Computed values

1. Gd-doped wurtzite Al0.83Sc0.17N with Gd on 4.17% of cation sites, σ = 0, single SQS configuration, Al38Sc8Gd2N48: HSE06 static permittivity perpendicular to c (at fixed strain) 8.90, static permittivity along c (at fixed strain) 11.20
2. wurtzite Al0.67Sc0.33N with As on 2.08% of the anion sites, stress-free, one quasi-random Al32Sc16N47As cell: r2SCAN static permittivity perpendicular to c (at fixed strain) 9.76, static permittivity along c (at fixed strain) 13.45